1. first transition state of Al-O bond breaking in the aqueous etching of Al2O3 by HF (modeled with the AlCl2(H2O)-OAl(OH)2(H2O) cluster), 3 further explicit waters, etchant at 1 mol/L, a path on which the metal first binds the new group; at this point: Al-F forms: B3LYP-D4/C-PCM Al–O distance to the leaving group 1.798 Å, magnitude of the imaginary vibrational frequency 128 cm^-1, aluminum–fluorine separation along the forming bond 2.578 Å, attack angle relative to the bond to the leaving group 78 deg
2. hydroxylated wurtzite ZnO(0001), with 5.6 bridging OH per nm², reaction OH* + NH3 → NH2* + H2O (surface group's replacement), 1.08 nm² cell: r2SCAN+rVV10 (remark: not checked against measurements; the polar slab has an unscreened field; the product isn't quite the equation's) overall reaction energy, from separated reactants to separated products 0.42 eV, reaction energy from separated reactants to adsorbed products, before desorption -0.71 eV, E_des of the gaseous product 1.13 eV